First-principles data

am-InGaZnO4, O atom (bonded to 3 Ga and 1 Zn; 3.86 Å from the defect) at interstitial H (charge -1; as a hydroxyl; nearest metals Ga at 2.3 Å, In at 2.4 Å, Ga at 2.4 Å, Ga at 2.6 Å and In at 3.0 Å) by r²SCAN (remark: not checked against measurements; a learned potential made the glass; metals trap two of the electrons, and in HSE06 such forms are almost never as stable as charge +1; includes a lasting rearrangement of the glass; without the cell's charged background, about 0.2 eV higher per unit of positive charge; with the core hole its sign may differ) => O 1s BE shift (initial state only) vs. mean O BE of the defect-free film 0.13 eV, O 1s BE shift (initial state only, same atom, defective minus pristine) -0.22 eV